Computed values

At the hybrid DFT (HSE06) level, SrRhGa (P4/nmm, tetragonal) shows a lowest optical phonon at the zone centre (negative if imaginary) of 91.82 cm⁻¹. At the PET-MAD-S 1.6+D3(BJ) (machine-learned potential) level, InAl$_4$Sb$_4$As (Cm, monoclinic) shows a lowest optical phonon at the zone centre (negative if imaginary) of 41.33 cm⁻¹. At the DFT-LDA level, GaAlSe$_3$ (R3c, rhombohedral) shows a lowest optical phonon at the zone centre (negative if imaginary) of 80.08 cm⁻¹. According to hybrid DFT (HSE06), FeSi-type PtAl (under uniaxial strain of +3.6% in the [111] direction, other dimensions fixed) has a lowest optical phonon at the zone centre (negative if imaginary) of 83.27 cm⁻¹. At the DFT-LDA level, Cu3Au-type TiPt$_3$ shows a lowest optical phonon at the zone centre (negative if imaginary) of 106.7 cm⁻¹. At the DFT (PBEsol) level, Zr$_2$Ir$_3$Ga$_2$ (R-3m, rhombohedral) shows a lowest optical phonon at the zone centre (negative if imaginary) of 60.36 cm⁻¹. According to HSE03, AgYTe2 (R3m) has a lowest optical phonon at the zone centre (negative if imaginary) of 19.03 cm⁻¹. At the MACE-MPA-0 (machine-learned potential) level, Ca$_8$LiPd$_3$ (P422, tetragonal) shows a lowest optical phonon at the zone centre (negative if imaginary) of -39.36 cm⁻¹. According to EAM (force field), Ni$_3$Al (Fm-3m, cubic) has a lowest optical phonon at the zone centre (negative if imaginary) of 226.6 cm⁻¹. At the PET-OMAD-S (machine-learned potential) level, ZnMg3 (P-6m2) shows a lowest optical phonon at the zone centre (negative if imaginary) of 85.78 cm⁻¹. According to GFN1-xTB (tight binding), Ga$_4$As$_2$BiP (I-4, tetragonal) ((110) biaxial strain, ε$_∥$ = +1.6%, ε$_⊥$ = 0) has a lowest optical phonon at the zone centre (negative if imaginary) of 50.32 cm⁻¹. At the hybrid DFT (HSE06) level, SrLaAuS$_3$ (Cmcm, orthorhombic) (using the SrYAuS$_3$ cell parameters) shows a lowest optical phonon at the zone centre (negative if imaginary) of 41.72 cm⁻¹. According to r2SCAN+D3(BJ), Hf$_2$SnS$_3$Se$_3$ (P3m1, trigonal) (biaxial ε$_∥$ = +1.5%, (0001) plane) has a lowest optical phonon at the zone centre (negative if imaginary) of 18.07 cm⁻¹. According to hybrid DFT (HSE06), HfCrAg (P4/nmm, tetragonal) has a lowest optical phonon at the zone centre (negative if imaginary) of 48.17 cm⁻¹. At the DFT (PBEsol) level, Li$_2$Be$_2$PBi (P4mm, tetragonal) shows a lowest optical phonon at the zone centre (negative if imaginary) of 68.39 cm⁻¹. At the hybrid DFT (HSE06) level, D022 NbPd3 (I4/mmm) (-1.5% biaxial strain in the (110) plane) shows a lowest optical phonon at the zone centre (negative if imaginary) of 142.2 cm⁻¹. At the DFT (PBEsol) level, CaIn$_2$SnO$_6$ (R3, rhombohedral) (under an applied pressure of 12 GPa) shows a lowest optical phonon at the zone centre (negative if imaginary) of 137.5 cm⁻¹. At the DFT (PBEsol) level, LaSbO$_4$ (I4$_1$/a, tetragonal) shows a lowest optical phonon at the zone centre (negative if imaginary) of 76.39 cm⁻¹. At the DFT (r2SCAN) level, AsTe (I4/mmm, tetragonal) shows a lowest optical phonon at the zone centre (negative if imaginary) of 61.87 cm⁻¹. At the DFT (PBEsol) level, γ-TiCu (P4/nmm) (-3% biaxial strain in the (110) plane) shows a lowest optical phonon at the zone centre (negative if imaginary) of 170.1 cm⁻¹. At the DFT (PBEsol) level, brownmillerite Sr$_2$In$_2$O$_5$ (Ima2, orthorhombic) (ε_[100] = -0.8%, uniaxial) shows a lowest optical phonon at the zone centre (negative if imaginary) of 76.91 cm⁻¹. At the EAM (force field) level, Ti$_3$Mo$_2$Pt (P4/mmm, tetragonal) (under an applied pressure of 4 GPa) shows a lowest optical phonon at the zone centre (negative if imaginary) of 95.52 cm⁻¹. According to DFT (r2SCAN), SrBi2O6 (P-31m) (at 6 GPa) has a lowest optical phonon at the zone centre (negative if imaginary) of 77.25 cm⁻¹, a mean electronic relative permittivity of 4.098, a long-wavelength refractive index (mean over directions) of 2.025 and a birefringence (extraordinary less ordinary index) of -0.285. According to DFT (PBEsol), Zr$_3$GeO$_8$ (Pmmm, orthorhombic) has a lowest optical phonon at the zone centre (negative if imaginary) of 65.60 cm⁻¹, a mean electronic relative permittivity of 5.191 and a long-wavelength refractive index (mean over directions) of 2.278. At the N12 level, chalcopyrite AgGaS$_2$ shows a lowest optical phonon at the zone centre (negative if imaginary) of 41.75 cm⁻¹, a mean electronic relative permittivity of 6.345 and a long-wavelength refractive index (mean over directions) of 2.519. Experimentally, it has an electronic permittivity of 5.7 (chalcopyrite) and a refractive index of 2.32 (chalcopyrite). At the hybrid DFT (HSE06) level, CaTi$_2$Ir$_2$ (I4/mmm, tetragonal) (under an applied pressure of 7.5 GPa) shows a lowest optical phonon at the zone centre (negative if imaginary) of 115.2 cm⁻¹. At the DFT (r2SCAN) level, InGa$_3$P$_2$Sb$_2$ (Pm, monoclinic) (ε_[100] = -4.5%, uniaxial) shows a lowest optical phonon at the zone centre (negative if imaginary) of 13.93 cm⁻¹. According to PET-MAD-S 1.6 (machine-learned potential), HfV$_5$ (P-3m1, trigonal) has a lowest optical phonon at the zone centre (negative if imaginary) of 112.7 cm⁻¹. At the DFT (PBEsol) level, Sc$_3$As$_2$Se (Immm, orthorhombic) shows a lowest optical phonon at the zone centre (negative if imaginary) of 106.6 cm⁻¹. According to DFT (PBEsol), Sr3InO (Pm-3m) has a lowest optical phonon at the zone centre (negative if imaginary) of 81.95 cm⁻¹. At the PET-OMat-S (machine-learned potential) level, W$_3$MoC$_2$Si$_2$ (P3m1, trigonal) shows a lowest optical phonon at the zone centre (negative if imaginary) of 66.92 cm⁻¹. At the DFT-LDA level, PbCdSTe (R3m, rhombohedral) shows a lowest optical phonon at the zone centre (negative if imaginary) of 40.26 cm⁻¹.